formula & system & theory & remark & only stable charge [e] \\
\hline
diamond-cubic Ge & Al at a substitutional site complexed with Si at a substitutional site (AlGe–SiGe) & HSE06 & shallow levels aren't counted & -1 \\